{"compound": "amorphous HfO2 surface with an OH density of 6.7 nm⁻²", "system": "reaction C5H7O2* + H2O → Hacac + OH* at a full inhibitor layer of acetylacetone (enol) (bound by Hacac + OH* → C5H7O2* + H2O; 3.3 per nm²), 10 Pa gas pressure, 1.19 nm² cell", "method": "transition-state theory on HSE06-D3(BJ)//r2SCAN+rVV10", "remark": "r2SCAN+rVV10 missed its lab check on layers' densities and losses; a lower path may exist; one patch of a glass that a learned potential made; the saddle may be that of another motion", "Arrhenius activation energy referenced to the adsorbed state at 250 °C [eV]": 2.00, "log10 of the rate constant from the adsorbed state in s⁻¹ at 250 °C": -6.7, "log10 of the rate constant of the reverse reaction in s⁻¹ at 250 °C": 12.0, "log10 of the fraction of impinging molecules that react at 250 °C": -16.2}
{"compound": "pristine (100) surface of TiN", "system": "reaction MoO2Cl2 → MoO2Cl* + Cl* at a full inhibitor layer of iodoethane (bound by EtI → C2H5* + I*; 1.7 per nm²), less one molecule per cell,, 10 Pa gas pressure, 1.78 nm² cell", "method": "transition-state theory on optB88-vdW//r2SCAN+rVV10", "remark": "not checked against measurements; an unconfirmed saddle; its electronic state is in doubt; with estimated vibrations", "Arrhenius activation energy referenced to the adsorbed state at 400 °C [eV]": 1.29, "log10 of the rate constant from the adsorbed state in s⁻¹ at 400 °C": 3.6, "log10 of the rate constant of the reverse reaction in s⁻¹ at 400 °C": 10.2, "log10(r_fwd / s⁻¹) per site at 400 °C, reverse reaction neglected": 3.5}
{"compound": "methylated amorphous SiO2 with 2.8 Si-CH3/nm² and 1.4 OH/nm² (model of SiOCH)", "system": "reaction O-H* + Cu(hfac)2 → O-Cu(hfac)* + Hhfac (Cu(hfac)2 = bis(hexafluoroacetylacetonato)copper), 10 Pa gas pressure, 2.90 nm² cell", "method": "transition-state theory on rev-vdW-DF2//r2SCAN+rVV10", "remark": "this method missed its lab check on sticking probabilities; one patch of a glass that a learned potential made; the slab may have a lower form", "Arrhenius activation energy referenced to the adsorbed state at 250 °C [eV]": 1.16, "log10 of the rate constant from the adsorbed state in s⁻¹ at 250 °C": 1.5, "log10 of the fraction of impinging molecules that react at 250 °C": -8.8}
{"compound": "clean (111) facet of Cu", "system": "reaction [C2H5S]* + HfCl4 → Cl* + [C2H5S]HfCl3 at a full inhibitor layer of diethyl disulfide (bound by Et2S2 → 2 C2H5S*; 2.7 per nm²), 10 Pa gas pressure, 1.48 nm² cell", "method": "transition-state theory on optB88-vdW//r2SCAN+rVV10", "remark": "not checked against measurements; from a constrained structure, not a true saddle; the products lie above the transition state; the top may be a constrained point on the way into the layer; with estimated vibrations", "Arrhenius activation energy referenced to the adsorbed state at 250 °C [eV]": 0.10, "log10 of the rate constant from the adsorbed state in s⁻¹ at 250 °C": 11.5, "log10 of the fraction of impinging molecules that react at 250 °C": -5.3}
{"compound": "amorphous Si3N4 with 4.3 NH2 and 4.3 NH per nm²", "system": "reaction N-H* + HfCl4 → N-HfCl3* + HCl at a full inhibitor layer of phenol (bound by phenol → C6H5O* + H*; 1.7 per nm²), less one molecule per cell,, 1.16 nm² cell, gas at 10 Pa", "method": "transition-state theory on r2SCAN+rVV10", "remark": "not checked against measurements; its edge-sharing tetrahedra may be unusually reactive; one patch of a glass that a learned potential made; the slab has a lower form; with estimated vibrations", "Arrhenius activation energy referenced to the adsorbed state at 250 °C [eV]": 0.34, "lg(A/s⁻¹) for the forward reaction of the adsorbed reactant, T = 250 °C": 13.1, "log10 of the rate constant from the adsorbed state in s⁻¹ at 250 °C": 9.8, "log10 of the fraction of impinging molecules that react at 250 °C": 0.0}
{"compound": "W(110) with a (2×1) overlayer of 0.5 ML O in threefold hollow sites", "system": "reaction [C6H6N]* + MoO2Cl2 → Cl* + [C6H6N]MoO2Cl at a full inhibitor layer of aniline (bound by aniline → C6H6N* + ½ H2; 3.5 per nm²), 10 Pa gas pressure, 1.70 nm² cell", "method": "transition-state theory on r2SCAN+rVV10", "remark": "not checked against measurements; an unconfirmed saddle; with estimated vibrations", "Arrhenius activation energy referenced to the adsorbed state at 400 °C [eV]": 1.45, "lg(A/s⁻¹) for the forward reaction of the adsorbed reactant, T = 400 °C": 11.8, "log10 of the rate constant from the adsorbed state in s⁻¹ at 400 °C": 0.9, "log10 of the rate constant of the reverse reaction in s⁻¹ at 400 °C": 5.4, "log10 of the fraction of impinging molecules that react at 400 °C": -13.5}
{"compound": "Si(100)-(2×1) with two Cl per dimer, one on each dimer atom", "system": "reaction Cl* + Hf(MeCp)2Me(OMe) → Me* + Hf(MeCp)2Cl(OMe) (Hf(MeCp)2Me(OMe) = methoxo(methyl)bis(methylcyclopentadienyl)hafnium), 10 Pa gas pressure, 1.18 nm² cell", "method": "transition-state theory on r2SCAN+rVV10", "remark": "this method missed its lab check on sticking probabilities; a lower path may exist; the saddle covers only part of the step", "Arrhenius activation energy referenced to the adsorbed state at 250 °C [eV]": 0.71, "lg(A/s⁻¹) for the forward reaction of the adsorbed reactant, T = 250 °C": 11.8, "log10 of the rate constant from the adsorbed state in s⁻¹ at 250 °C": 5.0, "log10 of the rate constant of the reverse reaction in s⁻¹ at 250 °C": -6.1, "log10 of the fraction of impinging molecules that react at 250 °C": -8.5}
{"compound": "amorphous TiO2 with 4.1 OH per nm², carrying the product of Ru(acac)2(CO)2 → Ru(acac)2(CO)* + CO", "system": "reaction Ru(acac)2(CO)* + H2 → RuH(acac)(CO)* + Hacac, 10 Pa gas pressure, 1.46 nm² cell", "method": "transition-state theory on optB88-vdW//r2SCAN+rVV10", "remark": "not checked against measurements; one patch of a glass that a learned potential made", "Arrhenius activation energy referenced to the adsorbed state at 250 °C [eV]": 0.96, "log10 of the rate constant from the adsorbed state in s⁻¹ at 250 °C": 0.7, "log10 of the fraction of impinging molecules that react at 250 °C": -13.3}
{"compound": "bare Mo(110)", "system": "reaction Ru(EtCp)(dmpd) → C14H19Ru* + H* (by C-H scission; Ru(EtCp)(dmpd) = (2,4-dimethylpentadienyl)(ethylcyclopentadienyl)ruthenium), 1.12 nm² cell, gas at 10 Pa", "method": "transition-state theory on optB88-vdW//r2SCAN+rVV10", "remark": "r2SCAN+rVV10 missed its lab check on sticking probabilities; a lower path may exist; crowded by its periodic images; the adsorbed molecule has a nearly broken bond", "Arrhenius activation energy referenced to the adsorbed state at 250 °C [eV]": 0.78, "log10 of the rate constant from the adsorbed state in s⁻¹ at 250 °C": 5.3}
{"compound": "pristine cubic TaN(100), distorted", "system": "reaction Ru(C6H6)(chd) → C12H13Ru* + H* (by C-H scission, on the surface's metal atoms; Ru(C6H6)(chd) = (benzene)(1,3-cyclohexadiene)ruthenium), 10 Pa gas pressure, 1.54 nm² cell", "method": "transition-state theory on rev-vdW-DF2//r2SCAN+rVV10", "remark": "this method missed its lab check on sticking probabilities; a higher saddle may lie on the way; a lower path may exist; a structure isn't fully relaxed; crowded by its periodic images; its electronic state is in doubt; the adsorbed molecule has a nearly broken bond; the ideal slab's distortion is peculiar to this cell", "Arrhenius activation energy referenced to the adsorbed state at 250 °C [eV]": 1.55, "log10 of the rate constant from the adsorbed state in s⁻¹ at 250 °C": 0.1}
{"compound": "(0001)-oriented hexagonal La2O3 with a hydroxyl-terminated surface carrying 10.0 OH sites per nm²", "system": "reaction Ru(dmbd)(CO)3 → Ru(dmbd)(CO)2* + CO (Ru(dmbd)(CO)3 = tricarbonyl(2,3-dimethylbutadiene)ruthenium), 10 Pa gas pressure, 1.20 nm² cell", "method": "transition-state theory on rev-vdW-DF2//r2SCAN+rVV10", "remark": "this method missed its lab check on sticking probabilities; a lower path may exist; the slab has a lower form; the surface has many forms, and lower ones may exist", "Arrhenius activation energy referenced to the adsorbed state at 250 °C [eV]": 1.38, "log10 of the rate constant from the adsorbed state in s⁻¹ at 250 °C": -0.8, "log10 of the rate constant of the reverse reaction in s⁻¹ at 250 °C": 5.6, "log10 of the fraction of impinging molecules that react at 250 °C": -13.6}
{"compound": "bare Ru(0001)", "system": "reaction Ru(acac)3 → C15H20O6Ru* + H* (by C-H scission; Ru(acac)3 = tris(acetylacetonato)ruthenium) at a full inhibitor layer of acetic acid (bound by AcOH → C2H3O2* + ½ H2; 7.6 per nm²), less one molecule per cell,, 1.57 nm² cell, gas at 10 Pa", "method": "transition-state theory on rev-vdW-DF2//r2SCAN+rVV10", "remark": "not checked against measurements; with estimated vibrations", "Arrhenius activation energy referenced to the adsorbed state at 250 °C [eV]": 1.20, "log10 of the rate constant from the adsorbed state in s⁻¹ at 250 °C": -2.5, "log10 of the rate constant of the reverse reaction in s⁻¹ at 250 °C": 9.3, "log10 of the fraction of impinging molecules that react at 250 °C": -14.2}
{"compound": "rutile SnO2(110) with 4.7 nm⁻² terminal OH and 4.7 nm⁻² bridging OH", "system": "reaction O-H* + Ru(tmm)(CO)3 → O-Ru(CO)3(tmm·H)* (Ru(tmm)(CO)3 = tricarbonyl(trimethylenemethane)ruthenium), 10 Pa gas pressure, 1.29 nm² cell", "method": "transition-state theory on r2SCAN+rVV10", "remark": "this method missed its lab check on sticking probabilities; a lower path may exist; other bonds change too; sensitive to the slab's thickness", "Arrhenius activation energy referenced to the adsorbed state at 250 °C [eV]": 1.12, "lg(A/s⁻¹) for the forward reaction of the adsorbed reactant, T = 250 °C": 12.2, "log10 of the rate constant from the adsorbed state in s⁻¹ at 250 °C": 1.5, "log10 of the rate constant of the reverse reaction in s⁻¹ at 250 °C": 4.5, "log10(r_fwd / s⁻¹) per site at 250 °C, reverse reaction neglected": -7.0}
{"compound": "hydroxylated m-ZrO2(-111), bridging OH coverage 4.5 nm⁻²", "system": "reaction Ru(C6H6)(chd) → Ru(C6H6)* + chd (Ru(C6H6)(chd) = (benzene)(1,3-cyclohexadiene)ruthenium), 10 Pa gas pressure, 1.33 nm² cell", "method": "transition-state theory on r2SCAN+rVV10", "remark": "this method missed its lab check on sticking probabilities; a lower path may exist", "Arrhenius activation energy referenced to the adsorbed state at 250 °C [eV]": 2.07, "lg(A/s⁻¹) for the forward reaction of the adsorbed reactant, T = 250 °C": 12.8, "log10 of the rate constant from the adsorbed state in s⁻¹ at 250 °C": -7.1, "log10 of the rate constant of the reverse reaction in s⁻¹ at 250 °C": 6.5, "log10 of the fraction of impinging molecules that react at 250 °C": -16.8}
{"compound": "hydroxyl-covered wurtzite ZnO(0001) (bridging OH coverage 5.6 nm⁻²)", "system": "reaction O-H* + Ru(EtCp)2 → O-Ru(EtCp)* + EtCpH (Ru(EtCp)2 = bis(ethylcyclopentadienyl)ruthenium) at a full inhibitor layer of (dimethylamino)trimethylsilane (bound by SiMe3(NMe2) + H* → SiC3H9* + C2H7N; 2.8 per nm²), 10 Pa gas pressure, 1.44 nm² cell", "method": "transition-state theory on optB88-vdW//r2SCAN+rVV10", "remark": "not checked against measurements; from a constrained structure, not a true saddle; the polar slab has an unscreened field; with estimated vibrations", "Arrhenius activation energy referenced to the adsorbed state at 250 °C [eV]": 4.69, "log10 of the rate constant from the adsorbed state in s⁻¹ at 250 °C": -32.3, "log10 of the fraction of impinging molecules that react at 250 °C": -45.2}
{"compound": "amorphous RuO2 film on Ru(0001) bearing 3.8 OH/nm² (model of the native oxide on Ru)", "system": "reaction O-H* + Ru(EtCp)2 → O-Ru(EtCp)* + EtCpH (Ru(EtCp)2 = bis(ethylcyclopentadienyl)ruthenium) at a full inhibitor layer of acetylacetone (enol) (bound by Hacac + OH* → C5H7O2* + H2O; 2.5 per nm²), 10 Pa gas pressure, 1.57 nm² cell", "method": "transition-state theory on rev-vdW-DF2//r2SCAN+rVV10", "remark": "not checked against measurements; its electronic state is in doubt; one patch of a glass that a learned potential made; with estimated vibrations", "Arrhenius activation energy referenced to the adsorbed state at 250 °C [eV]": 3.50, "log10 of the rate constant from the adsorbed state in s⁻¹ at 250 °C": -21.1, "log10 of the rate constant of the reverse reaction in s⁻¹ at 250 °C": 8.5, "log10 of the fraction of impinging molecules that react at 250 °C": -29.4}
{"compound": "MoO2Br2-reacted amorphous MoO3 (4.1 OH/nm², molybdenum native-oxide model), i.e. after O-H* + MoO2Br2 → O-MoO2Br* + HBr", "system": "reaction MoO2Br* + H2 → MoHO2* + HBr, 10 Pa gas pressure, 1.46 nm² cell", "method": "transition-state theory on rev-vdW-DF2//r2SCAN+rVV10", "remark": "not checked against measurements; one patch of a glass that a learned potential made; the precursor's own reaction is doubtful", "Arrhenius activation energy referenced to the adsorbed state at 250 °C [eV]": 1.24, "log10 of the rate constant from the adsorbed state in s⁻¹ at 250 °C": -2.5, "log10 of the rate constant of the reverse reaction in s⁻¹ at 250 °C": 10.4, "Arrhenius activation energy of the gaseous product's desorption step, 250 °C [eV]": 0.20, "decadic logarithm of the rate constant for release of the gaseous product from the surface in s⁻¹ at 250 °C": 12.9, "log10 of the fraction of impinging molecules that react at 250 °C": -14.8}
{"compound": "bare tetragonal W2N(001), of the β-Mo2N type", "system": "reaction HfCl4 → HfCl3* + Cl* at a full inhibitor layer of (dimethylamino)trimethylsilane (bound by SiMe3(NMe2) → SiC5H14N* + ½ H2; 2.0 per nm²), less one molecule per cell,, 1.46 nm² cell, gas at 10 Pa", "method": "transition-state theory on optB88-vdW//r2SCAN+rVV10", "remark": "not checked against measurements; its electronic state is in doubt; the slab has a lower form; with estimated vibrations", "Arrhenius activation energy referenced to the adsorbed state at 250 °C [eV]": 0.38, "log10 of the rate constant from the adsorbed state in s⁻¹ at 250 °C": 9.4, "log10 of the rate constant of the reverse reaction in s⁻¹ at 250 °C": 11.6, "log10(r_fwd / s⁻¹) per site at 250 °C, reverse reaction neglected": 4.1}
{"compound": "amorphous WO3 (OH coverage 4.1 nm⁻²) as native tungsten oxide, functionalized via O-H* + MoOF4 → O-MoOF3* + HF", "system": "reaction MoOF3* + H2 → MoHOF2* + HF, 10 Pa gas pressure, 1.46 nm² cell", "method": "transition-state theory on HSE06-D3(BJ)//r2SCAN+rVV10", "remark": "not checked against measurements; one patch of a glass that a learned potential made; the precursor's own reaction is doubtful", "Arrhenius activation energy referenced to the adsorbed state at 250 °C [eV]": 1.36, "log10 of the rate constant from the adsorbed state in s⁻¹ at 250 °C": -2.9, "log10 of the rate constant of the reverse reaction in s⁻¹ at 250 °C": 10.4, "Arrhenius activation energy of the gaseous product's desorption step, 250 °C [eV]": 0.33, "decadic logarithm of the rate constant for release of the gaseous product from the surface in s⁻¹ at 250 °C": 12.0, "log10 of the fraction of impinging molecules that react at 250 °C": -15.9}